With HSE06+BSE, we obtain for Li<sub>4</sub>ZrS<sub>4</sub> (space group I-42m) a binding energy of the lowest Q = 0 exciton of 1.200 eV, an E<sub>opt</sub> (first bright exciton) of 3.299 eV, an optical absorption threshold at 10 per micron of 3.239 eV, a R at 589 nm of 14.45 % and a refractive index at 589 nm of 2.226. Calculations on PSF<sub>3</sub> (space group Pmn2<sub>1</sub>) with HSE06+BSE yield a binding energy of the lowest Q = 0 exciton of 2.550 eV, an E<sub>opt</sub> (first bright exciton) of 3.750 eV and an index of refraction n at a wavelength of 589 nm accounting for electron-hole attraction of 1.594. Calculations on Xe (space group Im-3m) (at 1.5 GPa) with G0W0+BSE yield a binding energy of the lowest Q = 0 exciton of 0.897 eV, an E<sub>opt</sub> (first bright exciton) of 8.566 eV, an optical absorption threshold at 10 per micron of 8.315 eV, a R at 589 nm of 5.881 %, a refractive index at 589 nm of 1.640 and a refractive index at 193 nm of 1.913. Experiment gives Xe (fcc, Fm-3m) at ambient pressure an exciton binding energy of 1.02 eV (Wannier series Rydberg from n>1 states; n=1 exciton deviates, exciton series spectra). Experiment gives Xe (solid, Fm-3m) at ambient pressure a refractive index of 1.49 (at 488 nm, 60 K). Calculations on Ca3Sc3Sn2TaO14 (space group P321) (at 3 GPa) with HSE06+BSE yield a binding energy of the lowest Q = 0 exciton of 0.615 eV, an E<sub>opt</sub> (first bright exciton) of 4.143 eV and an index of refraction n at a wavelength of 589 nm accounting for electron-hole attraction of 2.026. With HSE06+BSE, we obtain for UBi<sub>2</sub>O<sub>6</sub> (space group P-3m1) ((0001) biaxial strain, ε = +1.5%) (remark: doubtful) a binding energy of the lowest Q = 0 exciton of 0.320 eV, an E<sub>opt</sub> (first bright exciton) of 2.884 eV and an index of refraction n at a wavelength of 589 nm accounting for electron-hole attraction of 2.767. Calculations on Mg4SnSiO8 (space group P3m1) (+1% uniaxial strain along [1-100]) with HSE06+BSE yield a binding energy of the lowest Q = 0 exciton of 0.768 eV and an index of refraction n at a wavelength of 589 nm accounting for electron-hole attraction of 1.855. Calculations on C3H5AuClN (space group P21/m) with HSE06+BSE yield a binding energy of the lowest Q = 0 exciton of 1.610 eV, an E<sub>opt</sub> (first bright exciton) of 3.409 eV and an index of refraction n at a wavelength of 589 nm accounting for electron-hole attraction of 1.909. With HSE06+BSE, we obtain for NaTaF<sub>6</sub> (space group P4<sub>2</sub>/mcm) (sheared by +2.25% between the [001] and [110] axes) a binding energy of the lowest Q = 0 exciton of 3.895 eV, an E<sub>opt</sub> (first bright exciton) of 5.821 eV and an index of refraction n at a wavelength of 589 nm accounting for electron-hole attraction of 1.528. With HSE06+BSE, we obtain for CS<sub>2</sub> (space group Cmce) (under 0.5 GPa) a binding energy of the lowest Q = 0 exciton of 2.460 eV and an E<sub>opt</sub> (first bright exciton) of 3.353 eV. Calculations on YLuH2O2S2 (space group Pm) (-1.2% biaxial strain in the (001) plane) with HSE06+BSE (remark: doubtful) yield a binding energy of the lowest Q = 0 exciton of 0.522 eV. With evGW0+BSE, we obtain for LaScAl<sub>2</sub>O<sub>6</sub> (space group P-3m1) (remark: doubtful) a binding energy of the lowest Q = 0 exciton of 0.752 eV, an E<sub>opt</sub> (first bright exciton) of 5.013 eV, an optical absorption threshold at 10 per micron of 4.942 eV, a R at 589 nm of 10.70 % and a refractive index at 589 nm of 1.972. With HSE06+BSE, we obtain for C<sub>6</sub>H<sub>6</sub>N<sub>4</sub>O<sub>2</sub> (space group P-1) a binding energy of the lowest Q = 0 exciton of 2.276 eV and an E<sub>opt</sub> (first bright exciton) of 2.996 eV. Calculations on Mg2C3 (space group Pnnm) with HSE06+BSE yield a binding energy of the lowest Q = 0 exciton of 0.680 eV, an E<sub>opt</sub> (first bright exciton) of 3.047 eV and an index of refraction n at a wavelength of 589 nm accounting for electron-hole attraction of 2.605. Calculations on C2H3AgClN (space group P21/m) (at 1.5 GPa) with HSE06+BSE yield a binding energy of the lowest Q = 0 exciton of 1.152 eV, an E<sub>opt</sub> (first bright exciton) of 3.305 eV and an index of refraction n at a wavelength of 589 nm accounting for electron-hole attraction of 1.998. Calculations on Sc2H2FBr3 (space group P3m1) with G0W0+BSE yield a binding energy of the lowest Q = 0 exciton of 0.582 eV, an E<sub>opt</sub> (first bright exciton) of 4.424 eV and an index of refraction n at a wavelength of 589 nm accounting for electron-hole attraction of 2.293. Calculations on K<sub>3</sub>GaF<sub>6</sub> (space group I4/m) (using the K<sub>3</sub>AlF<sub>6</sub> cell parameters) with HSE06+BSE yield a binding energy of the lowest Q = 0 exciton of 2.074 eV, an E<sub>opt</sub> (first bright exciton) of 6.952 eV and an index of refraction n at a wavelength of 589 nm accounting for electron-hole attraction of 1.477. With HSE06+BSE, we obtain for ZnTlN<sub>3</sub>O<sub>6</sub> (space group R3) (using the CdTlN<sub>3</sub>O<sub>6</sub> cell parameters) a binding energy of the lowest Q = 0 exciton of 2.588 eV and an E<sub>opt</sub> (first bright exciton) of 3.199 eV. Calculations on monoclinic benzene (C6H6) (space group P21/c) with HSE06+BSE yield a binding energy of the lowest Q = 0 exciton of 2.206 eV and an index of refraction n at a wavelength of 589 nm accounting for electron-hole attraction of 1.884. With HSE06+BSE, we obtain for Cs<sub>2</sub>KGaF<sub>6</sub> (space group Fm-3m) (+2% uniaxial deformation along [001]) a binding energy of the lowest Q = 0 exciton of 1.810 eV, an E<sub>opt</sub> (first bright exciton) of 7.078 eV and an index of refraction n at a wavelength of 589 nm accounting for electron-hole attraction of 1.548. With HSE06+BSE, we obtain for LuGaCl<sub>6</sub> (space group C2) (using the InGaCl<sub>6</sub> cell parameters) (remark: doubtful) a binding energy of the lowest Q = 0 exciton of 1.490 eV, an E<sub>opt</sub> (first bright exciton) of 3.978 eV, an optical absorption threshold at 10 per micron of 3.860 eV, a R at 589 nm of 10.09 % and a refractive index at 589 nm of 1.931. Calculations on Na<sub>2</sub>CdBr<sub>4</sub> (space group Cmmm) (-0.75% uniaxial deformation along [001]) with HSE06+BSE yield a binding energy of the lowest Q = 0 exciton of 0.804 eV, a R at 589 nm of 10.91 % and a refractive index at 589 nm of 1.986. With G0W0+BSE, we obtain for BaSrO<sub>4</sub> (space group C2/m) (under 12 GPa) a binding energy of the lowest Q = 0 exciton of 1.383 eV, a R at 589 nm of 9.146 % and a refractive index at 589 nm of 1.867. With G0W0+BSE, we obtain for C<sub>3</sub>H<sub>6</sub>MoN<sub>2</sub>O<sub>6</sub> (space group P2<sub>1</sub>/m) a binding energy of the lowest Q = 0 exciton of 2.681 eV and an index of refraction n at a wavelength of 589 nm accounting for electron-hole attraction of 1.732. With HSE06+BSE, we obtain for SrMg<sub>2</sub>P<sub>2</sub>O<sub>8</sub> (space group R-3) (using the SrMg<sub>2</sub>As<sub>2</sub>O<sub>8</sub> cell parameters) a binding energy of the lowest Q = 0 exciton of 0.957 eV and an index of refraction n at a wavelength of 589 nm accounting for electron-hole attraction of 1.669.